Calculated properties

ordered W0.5Mo0.5Te2, two-dimensional structure, isotropic in-plane strain of +2% / optB86b-vdW / theoretical band gap: 0.96 eV
ordered In0.75Ga0.25Se (Cm, #8) / PET-OMAD-S+D3(BJ) (machine-learned potential) / volume: 26.2 Å³ per atom
Zr3Si5C8 (P-4, #81) / DFT-LDA (remark: doubtful: the gap is so narrow that the bands may be inverted) / mean electron effective mass: 0.43 electron masses
GeTiCSn (R3m, #160) / GGA-PBEsol / theoretical band gap: 0.00 eV
HfVO4 (P4/mmm, #123), pressurized to 9 GPa / CHGNet 0.3.0 (machine-learned potential) / volume: 9.7 Å³ per atom
Sr3NBi (Pm-3m) / PBEsol+D3(BJ) / shear modulus (Hill average): 43.42 GPa / Young's modulus (Hill average): 102.1 GPa / elastic constant C11: 115.8 GPa / elastic constant C12: 20.76 GPa / elastic constant C44: 40.89 GPa / Poisson's ratio (Hill average): 0.175
NbCo (Pm-3m) / GGA-PBEsol / lattice constant a: 3.035 Å / density: 9.022 g/cm³ / mean distance to the nearest neighbour: 2.628 Å / shortest distance from Nb to its first shell of neighbours: 2.628 Å / longest distance from Nb to its first shell of neighbours: 2.628 Å
ZrSiO4 (F-43m) / AM05 / theoretical band gap: 5.20 eV [expt.: ZrSiO4 (phase not stated): band gap = 6.5 eV (approximate)]